[DFT-PBEsol] ZnPb3STe2Se (Pm), +1.2% [001] uniaxial strain: energy relative to the unstrained cell = 0.381 meV/atom, uniaxial stress, positive in tension = 0.341 GPa
[DFT-r2SCAN] brookite TiO2 (Pbca) (remark: without LO-TO splitting): highest zone-center phonon = 861 cm⁻¹; vs lab value: TiO2 (rutile, P42/mnm): highest zone-centre phonon = 826 cm⁻¹ (B2g, highest Raman-active mode)
[SCAN] ScIn (P4/mmm): density of states within about 0.2 eV of the Fermi level = 0.867 states/eV per atom, Drude plasma energy (mean over directions) = 3.741 eV, Drude plasma energy (in the basal plane) = 3.628 eV, Drude plasma energy (along c) = 3.957 eV, resistivity times mean free path, ρλ (mean over directions) = 16.49 10⁻¹⁶ Ω m², resistivity times mean free path, ρλ (in the basal plane) = 17.98 10⁻¹⁶ Ω m²
[DFT-r2SCAN] GaB2P3 (P3m1): electron effective mass = 0.33 electron masses